PBEsol gives Cd6ZnHg3Se2Te8 (Pm) a ΔE_mix vs. R3m Cd3Hg2SeTe4 and R3m Cd3Zn2SeTe4 of 1.083 meV per atom.